Computed values

Task: estimate the r²SCAN result for CaCu₂Zn [#194].
Answer: visible transmittance T_vis at a film thickness of 10 nm 58 %, hyperbolic window width 0.00 eV and mean ε2 over 800–2500 nm (interband only, no Drude term) 20

Q: What does r²SCAN give for MgHfAs₂ [#166]?
A: The visible transmittance T_vis at a film thickness of 10 nm is 39 %, the hyperbolic window width is 0.00 eV and the mean ε2 over 800–2500 nm (interband only, no Drude term) is 4.9.

Task: estimate the r²SCAN result for Y6AsSe5 [C2/m].
Answer: visible transmittance T_vis at a film thickness of 10 nm 82 %, hyperbolic window width 0.00 eV and mean ε2 over 800–2500 nm (interband only, no Drude term) 13

Task: estimate the r²SCAN result for millerite (NiS) [R3m].
Answer: visible transmittance T_vis at a film thickness of 10 nm 27 %, hyperbolic window width 0.11 eV and mean ε2 over 800–2500 nm (interband only, no Drude term) 31

Q: What does r²SCAN give for HfP₂ (hafnium diphosphide) [#140]?
A: The visible transmittance T_vis at a film thickness of 10 nm is 34 %, the hyperbolic window width is 0.03 eV and the mean ε2 over 800–2500 nm (interband only, no Drude term) is 5.6.

Q: What does r²SCAN+rVV10 give for C₁₂H₂AgCl₂N₄ [#13]?
A: The visible transmittance T_vis at a film thickness of 10 nm is 94 %, the hyperbolic window width is 0.43 eV and the mean ε2 over 800–2500 nm (interband only, no Drude term) is 4.8.

Task: estimate the r²SCAN+rVV10 result for Rb₂MgGaSb₂ [#72].
Answer: visible transmittance T_vis at a film thickness of 10 nm 40 %, hyperbolic window width 0.56 eV and mean ε2 over 800–2500 nm (interband only, no Drude term) 1.2

Q: What does r²SCAN+rVV10 give for ScSe [Cmcm]?
A: The visible transmittance T_vis at a film thickness of 10 nm is 72 %, the hyperbolic window width is 0.12 eV and the mean ε2 over 800–2500 nm (interband only, no Drude term) is 14.

Task: estimate the r²SCAN result for AlTeS₂ [#166].
Answer: visible transmittance T_vis at a film thickness of 10 nm 56 %, hyperbolic window width 0.80 eV and mean ε2 over 800–2500 nm (interband only, no Drude term) 3.5

Task: estimate the r²SCAN+rVV10 result for Sr₂IrC [#71].
Answer: visible transmittance T_vis at a film thickness of 10 nm 61 %, hyperbolic window width 0.23 eV and mean ε2 over 800–2500 nm (interband only, no Drude term) 9.5

Q: What does r²SCAN give for Ru₄Al₃Si [#123]?
A: The visible transmittance T_vis at a film thickness of 10 nm is 58 %, the hyperbolic window width is 0.00 eV and the mean ε2 over 800–2500 nm (interband only, no Drude term) is 6.9.

Task: estimate the r²SCAN result for CaAg [#63].
Answer: visible transmittance T_vis at a film thickness of 10 nm 43 %, hyperbolic window width 0.00 eV and mean ε2 over 800–2500 nm (interband only, no Drude term) 27

Q: What does r²SCAN give for SrHg2 [Imma]?
A: The visible transmittance T_vis at a film thickness of 10 nm is 34 %, the hyperbolic window width is 0.00 eV and the mean ε2 over 800–2500 nm (interband only, no Drude term) is 29.

Q: What does r²SCAN give for Ca₂AuZn [#38]?
A: The visible transmittance T_vis at a film thickness of 10 nm is 51 %, the hyperbolic window width is 0.00 eV and the mean ε2 over 800–2500 nm (interband only, no Drude term) is 32.

Task: estimate the r²SCAN result for Ba₃Ca₄Ag₄ [#71].
Answer: visible transmittance T_vis at a film thickness of 10 nm 58 %, hyperbolic window width 0.00 eV and mean ε2 over 800–2500 nm (interband only, no Drude term) 33

Q: What does r²SCAN give for Sc₂HfTiN₄ [#10]?
A: The visible transmittance T_vis at a film thickness of 10 nm is 80 %, the hyperbolic window width is 0.00 eV and the mean ε2 over 800–2500 nm (interband only, no Drude term) is 5.2.